First-principles data

When Nb₂Pd₃ (Immm) (uniaxially strained by +3% along [010]) is calculated with r²SCAN+SOC, the computed energy band gap is 0.0 eV.
We ran SCAN on LiZn₂ScSe₄ (I4̄2m) (with the lattice vectors of LiZn₂GaSe₄) and found that its computed minimum vertical band gap is 2.679 eV.
When Sc₃Ru₂Au (P4/mmm) is calculated with rVV10, the computed energy band gap is 0.0 eV.
We ran B3LYP+SOC on ZrMnCoGe (F4̄3m) and found that its computed energy band gap is 1.4 eV.
We ran MS-B86bl on Al3Co4Si4 (I-43m) and found that its formation energy per atom is -0.1 eV/atom.
When IrNiSn₄ (P4/mmm) (with the lattice vectors of CoNiSn₄) is calculated with GGA-PBEsol, the ρ_ab (phonon-limited, 300 K) is 9.577 uOhm cm, the phonon-induced electrical resistivity in the c direction at 300 K is 11.85 uOhm cm, the EPC constant λ is 0.226 and the 300 K electron mean free path is 17.53 nm.
When Sr₂MgSb₂ (Cmc2₁) is calculated with AM05, the v_t (polycrystal) is 2.117 km/s and the θ_D^el is 216.7 K.
When TiMoAuAl (Pmmm) is calculated with HSE (remark: doubtful: it includes the strain energy of another functional's geometry), the formation energy per atom is -0.4 eV/atom.
When cadmium metaborate (Cccm) (uniaxially strained by -0.8% along [100]) is calculated with HSE06+BSE, the RI at 589 nm (incl. excitons) is 1.878.
When VFeF₆ (R3̄) is calculated with HSE, the lowest ω_opt(Γ) (< 0 if imaginary) is 84.23 cm^-1.
When V₆CN₂ (P3̄1m) (with the lattice vectors of Ta₆CN₂) is calculated with HISS+SOC, the computed energy band gap is 0.0 eV.
When MoMn2Al (Fm-3m) (-1.5% biaxial strain in the (001) plane) is calculated with r²SCAN (remark: doubtful), the crystal density is 6.747 g cm⁻³, the average nearest-neighbor distance is 2.651 Å, the distance from manganese to the closest atom in its first coordination shell is 2.651 Å, the largest Mn–ligand distance in the first coordination shell is 2.651 Å and the strain perpendicular to the (001) plane is 2.016 %.
We ran M05 on Ca₂Bi₂O₇ (C2/m) (with the lattice vectors of Ca₂V₂O₇) and found that its computed minimum vertical band gap is 3.343 eV.
We ran GGA-PBEsol on PbZnSeTe (P3m1) (with the lattice vectors of CdZnSeTe) and found that its lowest ω_opt(Γ) (< 0 if imaginary) is -35.59 cm^-1.
When CsTlO₂ (R3̄m) (-2.25% biaxial strain parallel to (0001), zero out-of-plane strain) is calculated with GGA-PBEsol, the ε_s is 15.
When AuIrS2 (R-3m) (+2% uniaxial strain along [0001], other dimensions held) is calculated with r²SCAN, the computed minimum vertical band gap is 1.541 eV.
When ordered Ga₀.₅Al₀.₂₅In₀.₂₅As₀.₇₅Sb₀.₂₅ (Cm) (+2% biaxial strain parallel to (100), zero out-of-plane strain) is calculated with GW (G₀W₀@HSE06), the computed minimum vertical band gap is 0.845 eV.
When PtPdIn (C2/m) is calculated with GGA-PBEsol, the average volume per atom is 16 A^3/atom.
We ran PET-MAD-S 1.6 (machine-learned potential) on NbTiC (Pmmn) and found that its average volume per atom is 13 A^3/atom.
When CsK2AsO4 (I-42m) is calculated with r²SCAN+D4, the lowest ω_opt(Γ) (< 0 if imaginary) is 53.72 cm^-1, the mean electronic dielectric constant ε_∞ is 2.559, the n_avg (long-wavelength limit, mean over directions) is 1.600 and the Δn (n_e − n_o) is 0.000.
We ran GGA-PBEsol on ordered TiSiTe₀.₅Se₀.₅ (P4mm) and found that its average volume per atom is 17 A^3/atom.
We ran r²SCAN on SrAl2Ga2S7 (P-1) and found that its formation energy per atom is -1.3 eV/atom.
We ran r²SCAN on BaScAgTe₃ (Cmcm) and found that its conduction-band effective mass is 0.68 m_0.
We ran PBEsol+DMFT on FeCd₂ (Cmcm) and found that its computed energy band gap is 0.0 eV.
We ran GGA-PBEsol on BaAu₂SiTe₃Se (P1) (uniaxially strained by +1.6% along [100]) and found that its average volume per atom is 30 A^3/atom.
We ran PET-OMat-S (machine-learned potential) on HfZr₂MoN₄ (P2/m) and found that its formation energy per atom is -1.4 eV/atom.
We ran GGA-PBEsol on Cs₂Mg₃Zr₂S₈ (P1̄) and found that its formation energy per atom is -1.5 eV/atom.
We ran HSE on ordered Ba₀.₅Sr₀.₅Fe₂PAs (Amm2) and found that its formation energy per atom is -0.2 eV/atom.
We ran rSCAN on ZrAuAl (F4̄3m) and found that its conduction-band effective mass is 0.39 m_0.
When SiGe₂S₆ (Fdd2) is calculated with evGW@r²SCAN, the computed energy band gap is 4.7 eV.
When pyrite-type palladium diselenide is calculated with GGA-PBEsol (remark: doubtful: the k-mesh, or the interpolation on it, may be too coarse), the mean linear thermal expansivity at 300 K is 7.149 10⁻⁶/K and the average Grüneisen parameter at 300 K is 1.092.
We ran PET-MAD-S 1.6 (machine-learned potential) on Y3Cd2Ag (P4/mmm) and found that its Hill shear modulus is 29.65 GPa, its Hill-averaged Young's modulus is 77.01 GPa, its elastic tensor component C11 is 89.96 GPa, its elastic tensor component C12 is 50.14 GPa, its elastic tensor component C13 is 51.30 GPa and its elastic tensor component C33 is 88.70 GPa.